Simulation summary

YPt7 (space group Fm-3m), on the lattice of ScPt7
functional: DFT (PBEsol)
remark: doubtful
N(E) within ~0.2 eV of E_F: 0.948 states/eV per atom